Simulation summary

HSE06 predicts that Ge incorporated on the As sublattice (Ge_As) (site 1 of 5) in In7As5Sb2 (space group Cm) (1 in 15) (remark: doubtful: the cell isn't fully relaxed) has a substitution energy of 1.46 eV.
LAK gives a substitutional Al impurity (Al_Cr) (12-fold site) in A15 Cr (1 in 32) (remark: doubtful: it includes the strain energy of another functional's geometry) a substitution energy of -0.15 eV.
r²SCAN gives La substituting for Y in Y2RuNi (space group P4/mmm) (1 in 16) a substitution energy of 0.51 eV.
PBEsol predicts that Pb substituting for As in Cu3AsTe4 (space group Pmn21) (1 in 4) has a substitution energy of -0.37 eV.